Computed values

r2SCAN run on Ni8Pt [P-3m1, No. 164] finished: ΔE_f = 0.0 eV per atom
r2SCAN run on YMo5 [P21/c, No. 14] finished: ΔE_f = 0.1 eV per atom
r2SCAN run on Ba3NF3 [P21/m, No. 11] finished: ΔE_f = -2.9 eV per atom
r2SCAN+U run on CaMnAl2O6 [P21/c, No. 14] finished: ΔE_f = -3.0 eV per atom